Simulation summary

3C-carborundum (F-43m), W_C defect, charge +2, W relaxed off the site, no free-carrier scattering | HSE06 (partly with r2SCAN force constants) + T-matrix and Boltzmann transport (remark: the same calculation in r2SCAN missed its lab check on dopants that give free carriers; the defect's scattering is probably a little low; may not be converged in the phonon mesh; rough, as it's largely extrapolated to long waves; from a small supercell, whose images affect the defect strongly) | lattice thermal conductivity at 300 K for a defect concentration of 1 × 10²¹ cm⁻³ 36.5 W/mK